r²SCAN+rVV10 predicts that Ca6AsP2Cl3 [C2/m, no. 12] has a ΔE(VB1–VB2) of 0.00 eV.

r²SCAN+rVV10 predicts that K2CdZr(C2O4)4·8H2O [I-4] has a ΔE(VB1–VB2) of 0.18 eV.

DFT-r2SCAN gives Ca2ZnN2 [C2/m, no. 12] a ΔE(VB1–VB2) of 0.24 eV.

DFT-r2SCAN predicts that SiO2 [P1, no. 1] has a ΔE(VB1–VB2) of 0.01 eV.

r²SCAN+rVV10 gives C8H8Br2 [P2_1/c, no. 14] a ΔE(VB1–VB2) of 0.00 eV.

DFT-r2SCAN predicts that WSb2O6 [Aea2, no. 41] has a ΔE(VB1–VB2) of 0.28 eV.

DFT-r2SCAN gives RbHg2InF8 [P-1, no. 2] a ΔE(VB1–VB2) of 0.18 eV.

r²SCAN+rVV10 predicts that Mg(OH)Cl [P6_3mc, no. 186] has a ΔE(VB1–VB2) of 0.00 eV.